Computed values

Crystal; Case; Functional; Remark; Result
wurtzite GaN with Lu on 16.7% of the cation sites; (0001) film at -2% biaxial strain, one quasi-random Ga40Lu8N48 cell, single domain; r2SCAN+rVV10; this method missed its lab check; substrate-clamped piezoelectric constant d33,f in the out-of-plane direction 2.40 pm/V
bare Ru(0001); Ta atom (bonded to 5 N, and to 2 Ru of the surface) of intact adsorbed Ta(NMe2)5, coverage 0.99 per nm²; RPBE ΔSCF on r2SCAN+rVV10 geometries; "its lab check passed, but had no case like this; its calibration, in a metal, may not carry over; at best metastable, as a reacted form is lower; less sure for a transition metal in a compound"; Ta 4f7/2 core-level binding energy relative to E_F (calibrated against one experimental peak) 24.04 eV
amorphous In-Ga-Zn oxide (In:Ga:Zn = 1:1:2); "O atom (bonded to 2 In and 2 Zn; 3.05 Å from the defect) (the lower in coupling of 2 such) at an O vacancy (charge 0; the missing O was bonded to 1 In, 1 Ga and 2 Zn; nearest metals In at 1.5 Å, Zn at 2.2 Å, Zn at 2.3 Å, Ga at 2.7 Å and Zn at 3.5 Å)"; HSE06 on r2SCAN geometries; "such values missed their lab check; a learned potential made the glass"; ¹⁷O NMR quadrupolar coupling parameter C_Q 1.57 MHz
wurtzite GaN with Zn on 12.5% of the cation sites and Zr on 12.5% of the cation sites; stress-free, one quasi-random Ga36Zn6Zr6N48 cell; r2SCAN+rVV10; -; "ECN(Ga) 3.9; mean Ga bond length 1.951 Å; ECN(Zr) 3.9; mean Zr bond length 2.061 Å; ECN(Zn) 3.9; mean Zn bond length 2.031 Å"